Computed values

Calculations on defect complex of an oxygen vacancy and an added hydrogen atom near the a-Al2O3/a-In3GaZn2O8 heterointerface (0.4 Å from interface 1 on the amorphous Al2O3 side) with HISS (remark: one site in one model; shallow levels aren't counted; the passivant doesn't stay bonded at the defect; includes a wider rearrangement of the stack; its depth differs with its charge) yield a lowest-formation-energy charge state across the whole amorphous In3GaZn2O8 band gap of 3 e.